With Boltzmann equation in the hybrid HSE06, we obtain for CeSrO$_{3}$ (space group R3c, No. 161) (temperature: 600) a mean width of the phonons, as a share of their frequency, at 600 K by the Boltzmann equation in HSE06 of 8.12 %.

With Boltzmann equation in the hybrid HSE06, we obtain for Ti$_{2}$CrO$_{5}$ (space group P$\bar{1}$, No. 2) (temperature: 600) a mean width of the phonons, as a share of their frequency, at 600 K by the Boltzmann equation in HSE06 of 2.76 % and a share of the lattice thermal conductivity that is tunnelling between modes at 600 K by the Boltzmann equation in HSE06 of 13.12 %.